* Mg3PtAu2 (P4/mmm): MS-PBEl volume 17 Å^3/atom
* Li2ZnSiS4 (I-4): PBEsol volume 19 Å^3/atom